a 6-atom Ir cluster on bare β-Mo2N(001), lowest form found, unreacted with the surface by RPBE (remark: the same calculation in r2SCAN+rVV10 missed its lab check; rests on an intact structure that is metastable against reacting with the surface; the flat form isn't level) → binding energy per atom relative to isolated adatoms (positive = bound) 0.12 eV, detachment energy of one atom to an isolated adatom 0.71 eV, E_form per atom (vs. bulk metal) 0.74 eV, mean adsorption energy per atom relative to free atoms (positive = exothermic) 5.79 eV, ΔE of fission into supported clusters of size 4 and 2 2.02 eV, ΔE of fission into supported clusters of size 3 and 3 1.36 eV
pristine TiN(100), reaction MoCl5 → MoCl4* + Cl* at a full inhibitor layer of CF3COOH (bound by CF3COOH → C2O2F3* + ½ H2; 5.6 per nm²), less one molecule per cell,, in-plane cell area 1.78 nm², pressure of the gas 10 Pa by transition-state theory on optB88-vdW//r²SCAN+rVV10 (remark: not checked against measurements; with estimated vibrations) → log kb (base 10, backward reaction, s⁻¹) at 400 °C 12.3, log₁₀ of the forward reaction rate per surface site (s⁻¹) at 400 °C, back reaction ignored 4.1
(Y, P) co-doped rutile TiO2 with 1 Y and 1 P on Ti sites in 8 formula units, lowest-energy config. found, stress σ = 0, s.g. P1 by DD-PBE0 on r²SCAN+rVV10 geometries (remark: not checked against measurements) → calculated energy gap 3.91 eV
α-cristobalite SiO2(101) with 4.9 single silanols per nm², reaction O-HfI3* + H2O → O-HfI2(OH)* + HI (co-reactant's ligand exchange; following O-H* + HfI4 → O-HfI3* + HI; the grafted Hf is bonded to one O and one OH of the surface), 1.63 nm² cell by r²SCAN+rVV10 (remark: not checked against measurements) → ΔE_ads before reaction (negative if bound) -1.16 eV, ΔE_rxn from the separated reactants to the separated products 0.06 eV, energy change from separated reactants to products still adsorbed on the surface -0.33 eV, desorption energy of the gaseous product 0.39 eV
the gas-phase ligand exchange RuCl4 + BH3 → RuHCl3 + BH2Cl by PBE0-D3(BJ)//ωB97X-D3(BJ) (remark: not checked against measurements; a ground state's spin is unsure) → ΔH_rxn at 298 K -82.4 kJ mol⁻¹
the reaction Ni(cyclo[C(CHCH3)CHCHCHCH])(EtCp)* → Ni(EtCp)* + cyclo[C(CHCH3)CHCHCHCH]* on Ni/Si-terminated NiSi(111) by r²SCAN+rVV10//rev-vdW-DF2 (remark: the same calculation in rev-vdW-DF2 missed its lab check; the barrier may be far too high, as the path may not begin at the reactant's lowest pose) → energy barrier for the surface reaction from the adsorbed initial state 0.67 eV
HF adsorbed on bare β-Ga2O3(010), coverage 0.73 per nm², reacted: split into F (on Ga) and H (on O), 1 F-H bond opened by r²SCAN+rVV10 (remark: not checked against measurements; the surface is metastable, as it has a lower form) → adsorption energy of the reacted state relative to the gas-phase molecule (negative if exothermic) -2.62 eV
Si (silicon) (Fd-3m), extrinsic SF on (111), with a periodicity of 50 Å by TASK on r²SCAN geometries (remark: not checked against measurements; a shift away from the gap comes only from the repetition) → calculated band-gap shrinkage 0.014 eV, valence-band offset relative to the perfect crystal (positive when the edge is higher) 0.049 eV, E_CBM − E_CBM(perfect crystal) 0.035 eV
the gas-phase ion-pair formation e⁻ + Sn(NMe2)4 → Sn(NMe2)3⁺ + NMe2⁻ + e⁻ by PBE0-D3(BJ)//ωB97X-D3(BJ) (remark: not checked against measurements) → 0 K thermochemical limit for the reaction 8.10 eV
hydroxylated In2O3 (bixbyite) (111), 3.4 bridging OH/nm^2, reaction O-H* + HfCl4 → O-HfCl3* + HCl (first ligand exchange), 1.78 nm² surface cell by rev-vdW-DF2//r²SCAN+rVV10 (remark: not checked against measurements; other bonds change too) → ΔE_rxn from the separated reactants to the separated products -0.67 eV, energy change from separated reactants to products still adsorbed on the surface -0.93 eV, desorption energy of the gaseous product 0.26 eV
the reaction Ir(CH2CHCH2)(CO)3* → Ir(CH2CCH2)(CO)3* + H* on Ir(111) by harmonic transition-state theory on rev-vdW-DF2 (remark: this method missed its lab check on barriers; the barrier may be far too high, as the path may not begin at the reactant's lowest pose; it probably has a faster way to split) → log10 of the reverse rate constant in s⁻¹ at 300 °C, per site at unit coverages 6.0, log10 of the fraction of gas-phase collisions with the surface that lead to reaction at 300 °C 0.0
rutile titania, substitutional zirconium on the titanium site (ZrTi), charge 0, atom: O with 2 Ti at 1.93 to 1.95 Å and 1 Zr at 2.07 Å, 2.1 Å from the defect by PBEsol ΔSCF on r²SCAN geometries (remark: such values missed their lab check) → ΔEB(O 1s) relative to the perfect crystal 0.02 eV
CC(C)O* → CCO* + C* on Mo(110) by optB88-vdW//rev-vdW-DF2 (remark: not checked against measurements) → reaction energy for separately adsorbed reactants and products -0.67 eV
pristine free-standing h-BN monolayer with one Ne atom on its surface by r²SCAN+rVV10 (remark: r2SCAN+rVV10 missed its lab check on the few such cases measured) → physical adsorption energy (negative = energetically favorable) -0.057 eV
[TeO2(HO2)(OH)3]²⁻ anion in water, octahedral, singlet, ligand bound by 1 O, protonated at O; ligand, in any protonation state: peroxide by B3LYP-D4/C-PCM with no outer waters → Te–O bond distance to the ligand 2.110 angstrom, shortest bond length from Te to oxo 1.875 Å, longest bond length from Te to oxo 1.883 Å, length of the shortest Te–OH bond 2.019 angstrom, d_max(Te–OH) 2.038 angstrom
NF3 on hydroxylated monoclinic HfO2(-111) with 2.3 terminal and 2.3 bridging OH per nm², coverage 0.76 per nm², reacted: split into NF (on O) and 2 × F (on Hf), 2 F-N bonds opened by RPBE-D3//r²SCAN+rVV10 (remark: not checked against measurements; other products may be lower) → adsorption energy of the reacted state relative to the gas-phase molecule (negative if exothermic) -3.93 eV
B2(a) → 2 B(a), Al3Sc(111), Al/Sc termination by harmonic transition-state theory on r²SCAN+rVV10//rev-vdW-DF2 (remark: the same calculation in rev-vdW-DF2 missed its lab check on barriers; the surface itself rearranges; an adsorbed atom has sunk below the surface; the saddle has no imaginary mode on a rigid slab) → log10(kf/s⁻¹) at 200 °C -17.7, log10(kf/s⁻¹) at 300 °C -12.3, log10(kf/s⁻¹) at 400 °C -8.5, log10 of the reverse rate constant in s⁻¹ at 300 °C, per site at unit coverages -5.1
gas-phase ion-pair formation e⁻ + dmap → (CH3)2NCH2CHO⁺ + CH3⁻ + e⁻, parent molecule: 1-dimethylamino-2-propoxyl radical by ωB97M-V//ωB97X-D3(BJ) (remark: not checked against measurements) → 0 K thermochemical limit for the reaction 8.25 eV
the gas-phase dissociative ionization e⁻ + OsO3F2 → OsO2F2 + O⁺ + 2 e⁻ by PBE0-D3(BJ)//ωB97X-D3(BJ) (remark: not checked against measurements) → 0 K thermochemical limit for the reaction 17.25 eV
monoclinic (P21/c) ZrO2, clamped to the polar phase's (111) plane at -3% biaxial strain, in its own lowest orientation by DFT (LDA) (remark: not checked against measurements) → energy referenced to the polar Pca21 film 13.6 meV per formula unit
gaseous (tert-butyl)phosphine (PH2(tBu)), C atom (bonded to 3 C and P), isolated, in vacuum by r²SCAN+rVV10 → carbon–carbon bond length 1.53 angstrom, C–P bond length 1.88 angstrom
zinc-blende ZnTe, chromium interstitial (Cr_i) by DD-RSH-CAM (remark: a lower state may be missing; the guest may have taken a host atom's site; this method missed its lab check) → lowest thermodynamically stable charge state 0.00 e
amorphous-phase InGaZnO4, Zn atom (bonded to 5 O; 3.78 Å from the defect) at an O vacancy holding two H (charge 0; as two H on metals; the missing O was bonded to 2 In and 1 Ga; nearest metals In at 2.0 Å, Ga at 2.0 Å, In at 2.9 Å, Ga at 3.6 Å and Ga at 3.9 Å) by LAK on r²SCAN geometries (remark: such values missed their lab check; a learned potential made the glass; includes a lasting rearrangement of the glass) → ⁶⁷Zn quadrupolar coupling constant C_Q 19.0 MHz
amorphous Si2N2O surface with 1.7 NH2/nm², 3.4 OH/nm² and 3.4 NH/nm², etch step (*NH)2(*O)Si(OH) + HCl(g) → (*NH)(*O)SiCl(OH) + *NH2 (HCl breaking the Si-N back bond), at the silicon atom that originally has 1.62 and 1.66 Å Si-O bonds and 1.70 and 1.73 Å Si-N bonds, losing the 1.73 Å bond, 1.18 nm² per cell by r²SCAN+rVV10 (remark: one patch of a glass that a learned potential made; one site of one small amorphous model; the surface is metastable, as it has a lower form) → pre-reaction highest occupied energy level of the slab with respect to vacuum -5.58 eV, position of the slab's lowest empty level prior to reaction, with the vacuum level set to zero -1.15 eV
Gd-doped monoclinic HfO2 (P21/c) with Gd on 6.25% of cation sites and charge-compensating vacancies on 1.56% of O sites, on a (111) polar-phase template at -1% epitaxial strain, in its own energetically favored orientation, one Hf30Gd2O63 quasirandom configuration by DFT (LDA) (remark: not checked against measurements; the monoclinic phase is strongly distorted) → shortest pseudocubic lattice parameter 5.032 angstrom, intermediate pseudocubic lattice parameter 5.107 angstrom, max(apc, bpc, cpc) 5.272 angstrom
a-In-Zn-O (cation ratio In:Zn = 5:1), O atom (bonded to 4 In; 3.11 Å from the defect) at an O vacancy holding one H (charge +1; as H on metal; the missing O was bonded to 4 In; nearest metals In at 2.0 Å, In at 2.2 Å, In at 2.8 Å, In at 3.0 Å and In at 3.6 Å) by DFT-r2SCAN (remark: not checked against measurements; a learned potential made the glass; without the cell's charged background, about 0.2 eV higher per unit of positive charge; with the core hole its sign may differ) → initial-state O 1s core-level binding energy shift relative to the O average in the defect-free film -0.23 eV, O 1s BE shift (initial state only, same atom, defective minus pristine) -0.10 eV
lanthanum replacing hafnium paired with a vacancy of oxygen at the 180-degree domain wall on (100) in polar orthorhombic (Pca21) HfO2, with the tetragonal pattern reversed and the polar layers in register, charge +1, defect at (0, 0, 0) and (-0.25, -0.25, -0.25) of the non-polar parent's cell, 3-fold O site, one defect per 51 Å² of wall by r²SCAN on r²SCAN+rVV10 geometries (remark: not checked against measurements; the defect changes its form as the wall passes; uncorrected for its images' field, which can attract the wall) → absolute energy difference between the two domains 1.541 eV
N dangling bond (backed by three Ga) near the interface of SiO2 on the polar faces of Al0.25Ga0.75N, 0.9 Å into the Al0.25Ga0.75N from interface 2, the N face, (000-1), of Al0.25Ga0.75N against SiO2, total charge 0, reaction: N• + H2 → N-H + H by DFT-r2SCAN (remark: one path at one site in one model; a route with other bond changes is lower; a higher saddle may be missing; not checked against measurements) → ΔETS vs. DB⁰ + H2(g) 1.08 eV
RuF4* on mixed Ru/Si-terminated RuSi(110) (CsCl structure) by RPBE//rev-vdW-DF2 (remark: the same calculation in rev-vdW-DF2 missed its lab check on binding energies) → adsorption free energy in the harmonic approximation at 200 °C and 10 Pa -0.79 eV, adsorption free energy in the harmonic approximation at 300 °C and 10 Pa -0.48 eV, adsorption free energy in the harmonic approximation at 400 °C and 10 Pa -0.18 eV
N_O with added F near the a-Al2O3/a-InGaZnO4 interface, 0.2 angstroms inside the InGaZnO4 (amorphous) from interface 1 by DFT-HSE06 (remark: one site in one model) → net spin magnetic moment in charge state 0 0.00 μB
conversion of adsorbed CH2CHCHCHCHCHCC and adsorbed oxygen into adsorbed CHCHCHCHCHCHCC and adsorbed OH on Cu(111) by harmonic transition-state theory on rev-vdW-DF2 (remark: this method missed its lab check on barriers) → 200 °C forward rate constant per site at unit coverages, log10(k/s⁻¹) 4.3, 300 °C forward rate constant per site at unit coverages, log10(k/s⁻¹) 5.8, 400 °C forward rate constant per site at unit coverages, log10(k/s⁻¹) 6.8, log10 of the reverse rate constant in s⁻¹ at 300 °C, per site at unit coverages 6.3
Hf0.5Zr0.5O2 in the tetragonal P42/nmc structure with Y replacing 6.25% of the cations, charge-balanced by vacancies on 1.56% of the O sites, on a (111) polar-phase template at +3% epitaxial strain, in its own energetically favored orientation, one Hf15Zr15Y2O63 quasirandom configuration by HSE06 on r²SCAN+rVV10 geometries (remark: not checked against measurements; the tetragonal cell is distorted, and is tetragonal only on average) → HOMO energy relative to the polar Pca2_1 film, anion-aligned 0.01 eV, CBM relative to the polar Pca21 film's CBM, anion-aligned 0.62 eV